First-principles data

## ZrNiGe (#129)
r²SCAN+rVV10 results
density of states N(E) averaged over approximately E$_{F}$ ± 0.2 eV: 0.486 states/eV per atom

## Fe$_{8}$Si(101) (#139), 9.3 Å thin film
DFT (LDA) results
density of states N(E) averaged over approximately E$_{F}$ ± 0.2 eV: 1.469 states/eV per atom
spin polarization near the Fermi level: -12.65 %
largest atomic spin magnetic moment: 2.507 Bohr magnetons

## ZrInSeS (R3m), (11-20) surface, 5.4 Å film
hybrid DFT (HSE06) results
density of states N(E) averaged over approximately E$_{F}$ ± 0.2 eV: 0.133 states/eV per atom

## ScIBr (#11)
DFT (r2SCAN) results
density of states N(E) averaged over approximately E$_{F}$ ± 0.2 eV: 0.665 states/eV per atom

## CrMnAl$_{2}$(110) (#99), 6.1 Å thin film
DFT (r2SCAN) results
density of states N(E) averaged over approximately E$_{F}$ ± 0.2 eV: 0.326 states/eV per atom

## Ba$_{6}$NO$_{3}$F$_{2}$(010) (#12), 17.6 Å thin film
vdW-DF3-opt2 results
density of states N(E) averaged over approximately E$_{F}$ ± 0.2 eV: 0.271 states/eV per atom

## ThPtAl(10$\bar{1}$0) (#189), 12.5 Å thin film
DFT (r2SCAN) results
density of states N(E) averaged over approximately E$_{F}$ ± 0.2 eV: 0.625 states/eV per atom

## UPt3 (P63/mmc), (0001) surface, 9.9 Å film
DFT (LDA) results
density of states N(E) averaged over approximately E$_{F}$ ± 0.2 eV: 1.900 states/eV per atom
spin polarization near the Fermi level: 75.72 %
largest atomic spin magnetic moment: 1.519 Bohr magnetons

## PdBr3 (C2/m), sheet, 2 layers
TASK results
remark: doubtful: the cells may differ in a second way, such as a distortion that only some of them made, so their differences needn't come from the stated change
density of states N(E) averaged over approximately E$_{F}$ ± 0.2 eV: 0.840 states/eV per atom

## Nb$_{2}$WS$_{6}$ (#12), two-dimensional (2D) nanosheet, 2-layer
rVV10 results
remark: doubtful
density of states N(E) averaged over approximately E$_{F}$ ± 0.2 eV: 0.377 states/eV per atom

## W$_{3}$Mo(100) (#129), 9.4 Å thin film
DFT (r2SCAN) results
density of states N(E) averaged over approximately E$_{F}$ ± 0.2 eV: 1.015 states/eV per atom

## SmNi2Ge2 (I4/mmm, tetragonal), (100)-oriented surface, 4.1 Å film
DFT (PBEsol) results
density of states N(E) averaged over approximately E$_{F}$ ± 0.2 eV: 2.349 states/eV per atom
spin polarization near the Fermi level: 74.90 %

## FeRhSe$_{2}$ (#115), two-dimensional (2D) nanosheet, 2-layer
HSE06+D3(BJ) results
density of states N(E) averaged over approximately E$_{F}$ ± 0.2 eV: 0.298 states/eV per atom

## Sc$_{4}$HfAl$_{2}$(10$\bar{1}$1) (#166), 8.2 Å thin film
SOGGA results
density of states N(E) averaged over approximately E$_{F}$ ± 0.2 eV: 1.598 states/eV per atom

## YRuSn$_{3}$(100) (#107), 9.3 Å thin film
DFT (LDA) results
remark: doubtful: the cells may differ in a second way, such as a distortion that only some of them made, so their differences needn't come from the stated change
density of states N(E) averaged over approximately E$_{F}$ ± 0.2 eV: 0.579 states/eV per atom

## GeSi$_{3}$C(11$\bar{2}$0) (#166), 7.2 Å thin film
DFT (r2SCAN) results
density of states N(E) averaged over approximately E$_{F}$ ± 0.2 eV: 0.238 states/eV per atom